Simulation summary

Pt2ZnCuO4 [#10], temperature: 300
functional: Boltzmann equation in PET-MAD, on a structure that the potential relaxed and DFT didn't
off-diagonal share of the lattice thermal conductivity at room temperature in an MLIP-based BTE calculation: 1.38 %
4-phonon scattering normalised by total scattering for heat-transporting modes at room temperature (phonon Boltzmann equation, MLFF): 12.7 %
phonon mean free path at 50% cumulative lattice thermal conductivity at room temperature (BTE, machine-learning potential): 49.9 nm
aa component of the lattice thermal conductivity tensor at room temperature (phonon Boltzmann equation, ML interatomic potential): 10.16 W m-1 K-1
MLIP-BTE κ_l ∥ b at room temperature: 15.95 W m-1 K-1
lattice thermal conductivity along [001] at room temperature obtained by solving the BTE with MLIP force constants: 15.30 W m-1 K-1

Co5NbTi2Hf2SrSb6 [#156], temperature: 300
functional: Boltzmann equation in PET-MAD, on a structure that the potential relaxed and DFT didn't
off-diagonal share of the lattice thermal conductivity at room temperature in an MLIP-based BTE calculation: 3.20 %
4-phonon scattering normalised by total scattering for heat-transporting modes at room temperature (phonon Boltzmann equation, MLFF): 3.7 %
phonon mean free path at 50% cumulative lattice thermal conductivity at room temperature (BTE, machine-learning potential): 35.9 nm
aa component of the lattice thermal conductivity tensor at room temperature (phonon Boltzmann equation, ML interatomic potential): 7.15 W m-1 K-1
MLIP-BTE κ_l ∥ b at room temperature: 7.15 W m-1 K-1
lattice thermal conductivity along [001] at room temperature obtained by solving the BTE with MLIP force constants: 3.62 W m-1 K-1